Compound; Space group; System; Theory; Remark; Result
LiRuGa2; Fm-3m, no. 225; -; r2SCAN with spin–orbit coupling; not checked against measurements; "ballistic conductance per unit area across the (001) plane 0.850 ×10¹⁵ S/m²; ballistic conductance per unit area across the (110) plane 0.848 ×10¹⁵ S/m²; ballistic conductance per unit area across the (111) plane 0.842 ×10¹⁵ S/m²; ⟨G/A⟩ in the ballistic limit, averaged over all plane normals 0.849 ×10¹⁵ S/m²"
YPd; Cmcm, no. 63; -; TASK; not checked against measurements; "ballistic conductance per unit area across the (001) plane 0.742 ×10¹⁵ S/m²; ballistic conductance per unit area across the (100) plane 0.579 ×10¹⁵ S/m²; ballistic conductance per unit area across the (010) plane 0.403 ×10¹⁵ S/m²; ballistic conductance per unit area across the (110) plane 0.580 ×10¹⁵ S/m²; ballistic conductance per unit area across the (101) plane 0.694 ×10¹⁵ S/m²; ballistic conductance per unit area across the (011) plane 0.698 ×10¹⁵ S/m²"
fluorite-type lutetium dihydride; -; geometry optimized at the r²SCAN level; HSE06 hybrid DFT; -; "ballistic conductance per unit area across the (001) plane 0.496 ×10¹⁵ S/m²; ballistic conductance per unit area across the (110) plane 0.535 ×10¹⁵ S/m²; ballistic conductance per unit area across the (111) plane 0.567 ×10¹⁵ S/m²"
YCuIn; P-62m, no. 189; geometry optimized at the r²SCAN level; r2SCAN with spin–orbit coupling; -; "ballistic conductance per unit area across the (0001) plane 0.574 ×10¹⁵ S/m²; ballistic conductance per unit area across the (10-10) plane 0.234 ×10¹⁵ S/m²; ballistic conductance per unit area across the (11-20) plane 0.232 ×10¹⁵ S/m²; ballistic conductance per unit area across the (10-11) plane 0.521 ×10¹⁵ S/m²"